Y3Zn2Ga, (110)-oriented film, ~8 Å thick, outermost Ga replaced by Al by HSEsol => density of states within about 0.2 eV of the Fermi energy 0.592 states/eV per atom
BaNiGa3(1 0 0) (I4mm, tetragonal), 6.6 Å thick film by GAM => density of states within about 0.2 eV of the Fermi energy 0.734 states/eV per atom